Ba3LaAs2 [Immm]
functional: DFT-PBEsol
lattice parameter a: 4.653 angstrom
unit-cell edge length b: 4.950 angstrom
c: 17.43 angstrom
density: 5.795 g/cm³
average nearest-neighbor distance: 3.257 angstrom
minimum distance between any two atoms: 3.203 angstrom

Ta2TiC3 [I4/mmm]
functional: DFT-PBEsol
lattice parameter a: 3.113 angstrom
c: 13.20 angstrom

InAl3Ga2As6 [P3m1], carbon on the arsenic site (site 2 of 6), 4.17% C-doped
functional: DFT-PBEsol
lattice parameter a: 4.020 angstrom
c: 19.89 angstrom
avg. dopant–NN distance (4 neighbors): 2.141 angstrom
volume change per atom: -2.433 %

copper(I) chloride, (110) surface slab, film thickness ~9 Å
functional: DFT-PBEsol
lattice parameter a: 3.756 angstrom
unit-cell edge length b: 5.311 angstrom
average nearest-neighbor distance: 2.247 angstrom
vertical height h between the lowest and highest atoms: 7.849 angstrom

hafnium diselenide [P-3m1], phosphorus on the selenium site, biaxial ε∥ = -3% on (0001), 12.5% P
functional: PBE+D3(BJ)
lattice parameter a: 3.604 angstrom
c: 6.022 angstrom
avg. dopant–NN distance (3 neighbors): 2.546 angstrom
volume change per atom: -1.850 %

Ti2CN [R-3m], Mo substituting for Ti, 12.5% Mo
functional: DFT-PBEsol
lattice parameter a: 3.007 angstrom
c: 14.79 angstrom
avg. dopant–NN distance (6 neighbors): 2.144 angstrom
volume change per atom: 0.499 %

Ru2Pt [Immm]
functional: DFT-PBE
lattice parameter a: 2.725 angstrom
unit-cell edge length b: 3.825 angstrom
c: 8.281 angstrom

disilicon dinitride oxide [Cmc21], germanium on the silicon site, 1 in every 12 substituted
functional: DFT-PBE
lattice parameter a: 9.006 angstrom
unit-cell edge length b: 5.570 angstrom
c: 4.918 angstrom
avg. dopant–NN distance (4 neighbors): 1.816 angstrom
volume change per atom: 1.307 %